Calculated properties

DFT (PBEsol) gives Ti2LiSb3 in P-4m2, #115 a compression modulus of 86 GPa. DFT-LDA predicts that SrCa2Zr3N6 in C2/m, #12 has a calculated band gap of 0.30 eV. HSE06 hybrid DFT predicts that TiMoC2 in R3m, #160 has a density of states within about 0.2 eV of the Fermi energy of 0.037 states/eV per atom. CAM-B3LYP gives AsSeBr in P21/m, #11 (at the lattice parameters of AsSeCl) a calculated band gap of 3.76 eV. r2SCAN0 gives CdHg4Se5 in Imm2 a calculated band gap of 0.83 eV. r2SCAN meta-GGA predicts that MgCd5S6 in R3, #146 (at the lattice parameters of MgCd5Se6) has a lowest zone-centre optic mode frequency (negative when imaginary) of 52.71 cm-1, an ε_∞ (isotropic average) of 5.169 and a direction-averaged n(0) of 2.273. DFT (PBEsol) gives GaPOS3 in P1, #1 (ε_[001] = +2.4%, uniaxial) (remark: without LO-TO splitting) a highest optical phonon frequency at Γ of 951 cm-1. HISS predicts that Ta4Au in I4/m has a density of states within about 0.4 eV of the Fermi energy of 0.625 states/eV per atom. HSE06 hybrid DFT gives Mn2IrIn in F-43m, #216 (remark: not the ground state) a mean atomic volume of 16.3 Å3/atom. PET-MAD-S 1.6 (machine-learned potential) gives RhAg2Ga in P4/mmm, #123 (remark: without LO-TO splitting) a highest optical phonon frequency at Γ of 213 cm-1. Stillinger-Weber (force field) predicts that Hg3Zn5S5Se3 in P3m1, #156 ((0001) in-plane biaxial strain of -2.4%) has an energy difference ΔE with respect to the unstrained lattice of 9.062 meV atom⁻¹ and an average in-plane stress (tensile positive) of -2.597 GPa. HSE06 hybrid DFT gives antiperovskite Mg3NBi (under 10 GPa pressure) a calculated band gap of 1.57 eV. PET-OMat-S (machine-learned potential) gives Ru2AlCu in R-3m, #166 a lowest zone-centre optic mode frequency (negative when imaginary) of 78.50 cm-1. r2SCAN+SOC predicts that ZrTi2CuN in P4/mmm, #123 has a ΔE_f of -0.86 eV atom⁻¹. r2SCAN+D3(BJ) predicts that N2Te3O2 in C2/c has a lowest zone-centre optic mode frequency (negative when imaginary) of 31.08 cm-1. AM05 gives ScGa4AlAs6 in P3m1, #156 (at the lattice parameters of ScGa4AlP6) a calculated direct band gap of 1.333 eV. r2SCAN meta-GGA predicts that Ti3InB in Pm-3m, #221 has a density of states within about 0.2 eV of the Fermi energy of 0.657 states/eV per atom, a direction-averaged Drude plasma frequency of 3.129 eV and an orientation-averaged ρλ product of 15.18 10⁻¹⁶ Ω m². r2SCAN+SOC predicts that Ag3Zn5 in Cmmm, #65 has a density of states within about 0.2 eV of the Fermi energy of 0.242 states/eV per atom. r2SCAN+rVV10 gives PdAgO2 in P63/mmc, #194 a mean atomic volume of 13.3 Å3/atom. HSE03 gives Ti3Cd in P63/mmc, #194 a mean atomic volume of 17.8 Å3/atom. rVV10 predicts that CdSbBr in P21/m, #11 has a m_e* of 0.15 m₀. DFT-LDA predicts that ScPtPd2 in P4/mmm (at 10 GPa) has a calculated band gap of 0.00 eV. PET-OMAD-S (machine-learned potential) gives Cs2HfCl4Br2 in I4/mmm, #139 a mean atomic volume of 32.1 Å3/atom. DFT (PBEsol) predicts that Sr3Sc2O6 in I4/mmm, #139 has a c13 of 64.78 GPa, a c33 of 184.8 GPa, a c44 of 48.08 GPa, a polycrystalline Poisson's ratio ν (Hill average) of 0.296, an isotropic aggregate V_P of 6.293 km s⁻¹ and a polycrystalline transverse sound velocity of 3.385 km s⁻¹.